Computed values

Task: estimate the r²SCAN result for an O atom (bonded to 3 In and 2 Ga at 1.92 to 2.54 Å) in a-InGaZnO₄ (defect-free, melt-quenched sample 2) (remark: such values missed their lab check; a learned potential made the glass; the sign means little, as η is near 1).
Answer: ¹⁷O C_Q 2.49 MHz and electric field gradient asymmetry parameter 0.97